## cell of 16 MgO formula units in the NaCl structure with 4 Be substituting for Mg, one quasi-random cell, (111) film at -2% biaxial strain, space group P1
PBEsol results
remark: not checked against measurements; for one orientation of the dopants
calculated band gap: 4.56 eV

## wurtzite AlN containing 25 at.% yttrium relative to total cations, stress-free, one quasi-random Al36Y12N48 cell, uniform polarization reversal through the layered hexagonal structure
HSE06 on r2SCAN+rVV10 geometries results
calculated band gap (at the transition state): 2.76 eV

## Hf₀.₅Zr₀.₅O₂ in the antipolar orthorhombic phase, space group Pbca (No. 61), clamped to the polar phase's (111) plane at -3% biaxial strain, in its own lowest orientation, one quasi-random Hf16Zr16O64 cell
r2SCAN+rVV10 results
remark: not checked against measurements
calculated band gap: 4.56 eV

## charge-compensated Al-doped HfO₂, space group Pbcn (No. 60), 6.25% cation-site doping, 1.56% of O sites vacant, clamped to the polar phase's (111) plane at +3% biaxial strain, in its own lowest orientation, one quasi-random Hf30Al2O63 cell
HSE06 on r2SCAN+rVV10 geometries results
remark: not checked against measurements
calculated band gap (counting any defect levels): 5.61 eV